Calculated properties

Compound	Space group	System	Functional	Remark	Defect formation enthalpy with the Fermi energy at midgap [eV]
monoclinic Ca1 Hf4 O12 Sr3	Pm	Li_Ca, growth conditions most conducive to defect formation	r2SCAN with HSE06 band edges	-	0.12
orthorhombic O20 Sn7 Ti3	Cmmm	Sn_Ti, 2a position (0, 0, 0), optimal growth conditions for forming this defect	r2SCAN with HSE06 band edges	Its formation energy is below zero at every Fermi level, so either the crystal takes up this defect in bulk, or a competing phase that would limit it isn't listed	-0.25
stannite copper cadmium tin sulfide	-	N_S, growth conditions most conducive to defect formation	r2SCAN with HSE06 band edges	-	2.87
polar orthorhombic hafnium oxide	Pca2₁	Agᵢ, growth conditions most conducive to defect formation	r2SCAN with HSE06 band edges	further charges may be stable	6.09